Computed values

A surface Ir atom (bonded to 9 Ir, and to Cl of the adsorbate; 1.2 Å below the adsorbate-free surface's top heavy atom; one of 3 alike) beside reacted SiCl4 (split into Cl3Si (on Ir and O) and Cl (on Ir)) on Ir(111), with a quarter layer of O in fcc hollows (2×2) (coverage 0.98 per nm²) was studied in r2SCAN+rVV10 (remark: other products may be lower), where its shortest bond length Ir-Ir equals 2.67 Å, its longest bond length Ir-Ir equals 2.78 Å and its bond length Ir-Cl (to the adsorbate) equals 2.44 Å.